Computed values

| formula | space group | case | functional | remark | result |
|---|---|---|---|---|---|
| Ba1 Bi4 Br2 O6 | I4/mmm | neutral interstitial oxygen, simulation box of 26 atoms | HSE06+D3(BJ) | - | density of electronic states g(E) within roughly 0.4 eV on either side of the Fermi level 0.058 states/eV per atom |
| Sc2HfB6 | P6/mmm | neutral Hf-on-Sc antisite, 27-atom cell | r2SCAN+SOC | - | density of electronic states g(E) within roughly 0.4 eV on either side of the Fermi level 0.215 states/eV per atom |
| Ag1 As1 Rb2 S4 | P1 | - | HSE06 hybrid DFT | - | lattice parameter a 7.825 Å; b lattice parameter 11.26 Å; c 11.53 Å |
| K2AlF6 | P-3m1 | (11-20) surface, 11.2 Å film | HSE06 hybrid DFT | doubtful: a missing or small moment may come from starting with too little spin, or none | calculated E_gap 0.00 eV |
| Hf1 Mo1 Si4 | P4/mmm | - | TM | - | calculated E_gap 0.00 eV |
| Al2 Ru1 | Fddd | substitutional oxygen on the aluminum site, substitution level 1/16 | r2SCAN+D3(BJ) | - | energy of substitution 2.04 eV |
| Sr2Pt5Ag5 | Pmmm | Cu substituting for Ag (12-fold site), 1 in 10 | r2SCAN meta-GGA | - | lattice parameter a 4.467 Å; b lattice parameter 5.507 Å; c 9.542 Å; average of the 12 shortest interatomic distances from the doping site 2.933 Å; relative variation of the volume per atom -1.244 % |
| Sr2CaMg3 | - | (110) film, about 9 Å thick (on the ordered crystal's own axes), with Ba for the outermost Ca | EV93 | - | WF 2.47 eV |
| Hf2Ni3Cu4 | C2/m | - | HSE06 hybrid DFT | - | density of electronic states g(E) within roughly 0.2 eV on either side of the Fermi level 0.293 states/eV per atom |
| BaZrN2 | I-42d | C substituting for N, 25% C | r2SCAN meta-GGA | - | total magnetic moment per cell 1 μB; maximum local spin moment 0.343 μB |
| Ag5Ge2O6 | P-31m | - | HSE12s | - | density of electronic states g(E) within roughly 0.4 eV on either side of the Fermi level 0.126 states/eV per atom |
| Cu1 F6 Pt1 | P-1 | substitutional chromium on the platinum site, substitution level 1/6 | r2SCAN meta-GGA | - | lattice parameter a 4.924 Å; b lattice parameter 4.898 Å; c 9.527 Å; average of the 6 shortest interatomic distances from the doping site 1.837 Å; relative variation of the volume per atom -0.504 % |